Mn2AlGe (I4mm), +1% uniaxial strain along [110]; r2SCAN meta-GGA; mean transverse strain -0.214 %
Ag2Zn (I4/mmm); r2SCAN meta-GGA (remark: without LO-TO splitting); top optical phonon 167 cm-1
Ta4Co7Rh (P-1); r2SCAN meta-GGA; volume 12.8 Å³/atom
BeCd5Se2Te4 (P3m1); r2SCAN meta-GGA; volume 31.0 Å³/atom
Al5AsSb4 (R3m); DFT (PBEsol); transverse speed of sound in a polycrystal 2.697 km/s; elastic Debye temperature 294.4 K
Ba2MgCdZn2Se6 (C2/m); HSE06 hybrid DFT; computed smallest direct gap 2.866 eV
Ga4TeSe2S (Pm); r2SCAN+D3(BJ); lattice constant a 6.542 Å; lattice constant b 3.799 Å; lattice constant c 8.510 Å; density 4.847 g/cm³; mean distance to the nearest neighbour 2.428 Å; β of the conventional cell 104.9 °
Ir2NiCuAl4 (Cmmm); r2SCAN meta-GGA; electron-phonon coupling constant λ 0.237; electrons' mean free path at 300 K 20.57 nm